With binary-encounter-Bethe (BEB) theory on G0W0 levels//ωB97X-D3(BJ), we obtain for gaseous HfF4(PH3) (name: tetrafluoro(phosphine)hafnium) (remark: not checked against measurements) a total electron-impact ionization cross section at 100 eV of 12.6 Å², a total electron-impact ionization cross section at 200 eV of 11.0 Å², a total electron-impact ionization cross section at 500 eV of 7.00 Å² and a total electron-impact ionization cross section at 1000 eV of 4.39 Å². With binary-encounter-Bethe (BEB) theory on G0W0 levels//ωB97X-D3(BJ), we obtain for gaseous CF3CH=CF2 (name: 1,1,3,3,3-pentafluoropropene) (remark: not checked against measurements) a total electron-impact ionization cross section at 100 eV of 10.7 Å², a total electron-impact ionization cross section at 200 eV of 9.76 Å², a total electron-impact ionization cross section at 500 eV of 6.44 Å² and a total electron-impact ionization cross section at 1000 eV of 4.10 Å². Calculations on gaseous GaH2(OMe) (name: dihydrido(methoxo)gallium) with binary-encounter-Bethe (BEB) theory on G0W0 levels//ωB97X-D3(BJ) (remark: not checked against measurements) yield a total electron-impact ionization cross section at 100 eV of 8.64 Å², a total electron-impact ionization cross section at 200 eV of 7.20 Å², a total electron-impact ionization cross section at 500 eV of 4.53 Å² and a total electron-impact ionization cross section at 1000 eV of 2.87 Å². With binary-encounter-Bethe (BEB) theory on G0W0 levels//ωB97X-D3(BJ), we obtain for gaseous SiH2ClBr (name: bromochlorosilane) (remark: not checked against measurements) a total electron-impact ionization cross section at 100 eV of 10.6 Å², a total electron-impact ionization cross section at 200 eV of 7.97 Å², a total electron-impact ionization cross section at 500 eV of 4.46 Å² and a total electron-impact ionization cross section at 1000 eV of 2.65 Å². With binary-encounter-Bethe (BEB) theory on G0W0 levels//ωB97X-D3(BJ), we obtain for gaseous HfCl3(OMe) (name: trichloro(methoxo)hafnium) (remark: not checked against measurements) a total electron-impact ionization cross section at 100 eV of 18.1 Å², a total electron-impact ionization cross section at 200 eV of 14.2 Å², a total electron-impact ionization cross section at 500 eV of 8.31 Å² and a total electron-impact ionization cross section at 1000 eV of 5.02 Å². Calculations on gaseous ScCl2(OtBu) (name: (tert-butoxo)dichloroscandium) with binary-encounter-Bethe (BEB) theory on G0W0 levels//ωB97X-D3(BJ) (remark: not checked against measurements) yield a total electron-impact ionization cross section at 100 eV of 22.7 Å², a total electron-impact ionization cross section at 200 eV of 18.0 Å², a total electron-impact ionization cross section at 500 eV of 10.5 Å² and a total electron-impact ionization cross section at 1000 eV of 6.38 Å². With binary-encounter-Bethe (BEB) theory on G0W0 levels//ωB97X-D3(BJ), we obtain for gaseous Ti(SiCl3)Cl3 (name: trichloro(trichlorosilyl)titanium) (remark: not checked against measurements) a total electron-impact ionization cross section at 100 eV of 25.1 Å², a total electron-impact ionization cross section at 200 eV of 19.4 Å², a total electron-impact ionization cross section at 500 eV of 11.1 Å² and a total electron-impact ionization cross section at 1000 eV of 6.68 Å². Calculations on gaseous AlCl2(NSi2H6) (name: dichloro(disilylamido)aluminium) with binary-encounter-Bethe (BEB) theory on G0W0 levels//ωB97X-D3(BJ) (remark: not checked against measurements) yield a total electron-impact ionization cross section at 100 eV of 18.6 Å², a total electron-impact ionization cross section at 200 eV of 14.1 Å², a total electron-impact ionization cross section at 500 eV of 7.97 Å² and a total electron-impact ionization cross section at 1000 eV of 4.75 Å². Calculations on gaseous CF3Br (name: bromotrifluoromethane) with binary-encounter-Bethe (BEB) theory on G0W0 levels//ωB97X-D3(BJ) (remark: not checked against measurements) yield a total electron-impact ionization cross section at 100 eV of 8.51 Å², a total electron-impact ionization cross section at 200 eV of 7.37 Å², a total electron-impact ionization cross section at 500 eV of 4.67 Å² and a total electron-impact ionization cross section at 1000 eV of 2.93 Å². Calculations on gaseous AlHMe2 (name: hydridodimethylaluminium (DMAH)) with binary-encounter-Bethe (BEB) theory on G0W0 levels//ωB97X-D3(BJ) (remark: not checked against measurements) yield a total electron-impact ionization cross section at 100 eV of 9.68 Å², a total electron-impact ionization cross section at 200 eV of 7.34 Å², a total electron-impact ionization cross section at 500 eV of 4.15 Å² and a total electron-impact ionization cross section at 1000 eV of 2.48 Å². Calculations on gaseous MoF5(hmds) (name: (bis(trimethylsilyl)amido)pentafluoromolybdenum) with binary-encounter-Bethe (BEB) theory on G0W0 levels//ωB97X-D3(BJ) (remark: not checked against measurements) yield a total electron-impact ionization cross section at 100 eV of 35.7 Å², a total electron-impact ionization cross section at 200 eV of 29.6 Å², a total electron-impact ionization cross section at 500 eV of 18.1 Å² and a total electron-impact ionization cross section at 1000 eV of 11.1 Å². Calculations on gaseous AlOI (name: iodooxoaluminium) with binary-encounter-Bethe (BEB) theory on G0W0 levels//ωB97X-D3(BJ) (remark: not checked against measurements) yield a total electron-impact ionization cross section at 100 eV of 9.25 Å², a total electron-impact ionization cross section at 200 eV of 7.04 Å², a total electron-impact ionization cross section at 500 eV of 4.01 Å² and a total electron-impact ionization cross section at 1000 eV of 2.40 Å².